Calculated properties

When the transition state of the gas-phase reaction MoOF4 + HOSiH2OSiH2OH → Mo(OSiH2OSiH2OH)(OH)F4 (singlet path; second reactant: a molecular model of a pair of neighbouring silanols; surface modeled: silica) is calculated with ωB97X-V, the magnitude of the imaginary frequency is 1334 cm-1 and the total Hirshfeld charge on the first reactant's atoms is 0.05 e.
We ran CCSD(T)//ωB97X-D3(BJ) on the gas-phase ion-pair formation e⁻ + PH2Me → PHMe⁺ + H⁻ + e⁻ (remark: not checked against measurements) and found that its thermochemical threshold energy at 0 K is 11.40 eV.
We ran ωB97M(2)//PBE0-D3(BJ) on the gas-phase reaction [RuCp(CO)2]2 → 2 RuCp(CO)2 (remark: not checked against measurements) and found that its dissociation enthalpy at 298 K is 243.3 kJ/mol.
We ran HSE06 on r²SCAN geometries on an O atom (bonded to 1 In and 2 Ga at 1.84 to 2.18 Å) in amorphous mixed oxide of indium, gallium and zinc in the atomic proportions 2:2:1 (defect-free quenched configuration #8) (remark: such values missed their lab check; a learned potential made the glass) and found that its quadrupole coupling C_Q of ¹⁷O is 5.56 MHz.
We ran PBE0-D3(BJ) on the gas-phase reaction SiH2Cl2 + NH3 → SiHCl2(NH2) + H2 and found that its magnitude of the transition state's imaginary frequency is 1474 cm-1, its N-H distance in the transition state (breaking bond) is 1.245 Å, its Si-H distance in the transition state (breaking bond) is 1.778 Å, its H-H distance in the transition state (forming bond) is 1.102 Å and its Si-N distance in the transition state (forming bond) is 1.839 Å.
We ran r²SCAN+rVV10 on the reaction Ge2H6(g) + Cl* → GeH3* + GeH3Cl(g) (exchange with a surface group; the two bonds swap partners) at a surface Si atom on Cl-terminated Si(110) (surface cell area 1.25 nm²) (remark: not checked against measurements; includes the strain of a crowded layer) and found that its adsorption energy before reaction (negative if bound) is -0.25 eV and its reaction energy (from the separated reactants to the separated products) is 0.18 eV.
We ran ωB97M-V/SMD//B3LYP-D4 on the cleavage of the Ga–O bond by NH₃ in water for the Ga(OH)₂(H₂O)-OGa(OH)₂(H₂O) cluster model of Ga₂O₃ (with 3 extra explicit water molecules and 1 M etchant, route where the new group first attaches to the metal) (remark: this method missed its lab check; includes the metal's uptake of water; the metal may hold too few waters; forms with a further bridge, which can be much lower, were left out) and found that its electronic energy of the reactant complex relative to the separated reactants is -108.7 kJ/mol, its electronic energy of the first transition state relative to the separated reactants (Ga-N forms) is -63.6 kJ/mol, its electronic energy of the intermediate relative to the separated reactants (with the bond whole and a new group other than water on the metal) is -103.9 kJ/mol, its electronic energy of the second transition state relative to the separated reactants (Ga-O breaks) is -77.9 kJ/mol and its electronic energy of the product complex relative to the separated reactants is -86.9 kJ/mol.
When gaseous As4⁺ (doublet, cation of: tetraarsenic) is calculated with ωB97X-D3(BJ), the Hirshfeld charge on each As atom is 0.25 e and the Hirshfeld spin population on each As atom is 0.25.
When Cu_1 on Ti(0001) is calculated with r²SCAN+rVV10 (remark: this method missed its lab check on barriers), the hopping diffusion barrier in the easiest direction is 0.023 eV.
We ran rev-vdW-DF2 on Zn in place of one Al atom in the top plane of the Al-terminated γ-TiAl(110) surface (indices of the four-atom cell) and found that its height of Zn above the clean surface's top atoms is 0.00 Å, its displacement of Zn from the lattice site is 0.00 Å, its distance from Zn to the nearest Al is 2.75 Å, its distance from Zn to the nearest Ti is 2.80 Å, its Bader charge of Zn is -0.56 e and its largest displacement of a host atom is 0.03 Å.
When the gas-phase dissociative electron attachment e⁻ + Ag(dmae) → Ag⁻ + dmae (dmae: 2-dimethylaminoethoxo) is calculated with r²SCAN-D4//ωB97X-D3(BJ) (remark: not checked against measurements), the thermochemical threshold energy at 0 K is 0.68 eV.
We ran ωB97M-V//ωB97X-D3(BJ) on gaseous SiCl2(dmae) (name: dichloro(2-dimethylaminoethoxo)silicon) (remark: not checked against measurements) and found that its adiabatic electron affinity (the anion is in loosely held pieces) is 2.31 eV.
When the bcc Nb(110) / bcc W(110) junction (bottom-up layer order, up to 2.1% applied strain, close-packed rows parallel) is calculated with LAK + Landauer transport (remark: the same calculation in r2SCAN missed its lab check; an idealized interface), the specific resistance is 1.61 fΩ m², the mean electron reflection probability (incident from the lower Nb) is 78.5 %, the mean electron reflection probability (incident from the upper W) is 45.9 % and the Landauer conductance per area is 0.3853 ×10¹⁵ S/m².
We ran r²SCAN+rVV10 on the reaction Al* + 3 F* → Al vacancy + AlF3(g) at a top Al atom (originally bonded to 3 O and 3 F) on fluorinated α-Al₂O₃(0001) with 15.3×10¹⁴ F/cm² (surface unit cell of 1.37 nm²) (remark: not checked against measurements) and found that its desorption energy of the etch product is 4.86 eV.
When gaseous InH(NEt2)⁻ (singlet, anion of: (diethylamido)hydridoindium) is calculated with ωB97X-D3(BJ), the In-H distance (center to ligand) is 1.892 Å, the In-N distance is 2.152 Å and the H-In-N angle is 92 degrees.
When the H-transfer step from adsorbed CH₃N(C)CH₂CNCH₂ to the Ni(111) surface, CH₃N(C)CH₂CNCH₂* → CH₃N(C)CH₂CNCH* + H* is calculated with optB88-vdW//rev-vdW-DF2 (remark: not checked against measurements), the reaction energy (each species adsorbed separately) is 0.00 eV.